Computed values

With DFT (r2SCAN), we obtain for the Σ9 (221)[1-10] symmetric tilt grain boundary in fcc Ir (pulled along its normal at 0 K with the lateral lattice held, 76-site bicrystal 5.4 Å across at its narrowest with boundaries 13 Å apart, 450 eV cutoff, strain counted from the clean bicrystal's length) an Ir–Ir separation of the most stretched neighbour pair at 0% strain of 2.74 Å and a largest void radius at 0% strain (measured to the nearest nucleus) of 2.1 Å.